First-principles data

α-cristobalite SiO$_2$(101) with 4.9 Q3 silanols (single Si-OH) per nm², reaction O-Co(C5H5)* + N2H4 → O-Co(NHNH2)* + CpH (co-reactant's ligand exchange; following O-H* + CoCp2 → O-Co(C5H5)* + CpH; the grafted Co is bonded to one O and one OH of the surface), 1.63 nm² cell / transition-state theory on rev-vdW-DF2//r2SCAN+rVV10 (remark: r2SCAN+rVV10 missed its lab check on barriers; a lower path may exist; a spin crossing wasn't calculated; the products lie above the transition state; the reference surface isn't in its lowest form) / log10 of the rate coefficient in s⁻¹ for crossing the barrier out of the adsorbed state at 100 °C -3.4 / log10 of the rate coefficient in s⁻¹ for crossing the barrier out of the adsorbed state at 200 °C 0.0 / log10 of the rate coefficient in s⁻¹ for crossing the barrier out of the adsorbed state at 300 °C 2.3 / log10 of the rate coefficient in s⁻¹ for crossing the barrier out of the adsorbed state at 400 °C 3.8
otherwise clean Ge(001)-2×1, reaction SiH2CH3* → SiH(CH3)* + H* (decomposition of an adsorbed fragment; the group's H moves to a surface Ge atom that is two bonds from its site, and its Si atom bonds to a surface Ge atom that is two bonds from its site) at the two atoms of one dimer (Ge-SiH2CH3 and Ge-H), 2.56 nm² cell / transition-state theory on r2SCAN+rVV10 (remark: this method missed its lab check on barriers; may be too high, as neighbouring dimers tilt alike at a saddle) / log10 of the rate coefficient for crossing the barrier, in s⁻¹, at 300 °C 4.5 / log10 of the rate coefficient for crossing the barrier, in s⁻¹, at 400 °C 5.6 / log10 of the rate coefficient for crossing the barrier, in s⁻¹, at 500 °C 6.5